LaScNi2Sn2 (#164); HSE06 hybrid DFT (remark: without LO-TO splitting); ω_max(Γ): 233 cm⁻¹
Cs4LiI5 (#166); DFT (PBEsol); c11: 10.99 GPa; c12: 10.85 GPa; c13: 10.46 GPa; c33: 20.32 GPa; c44: 9.26 GPa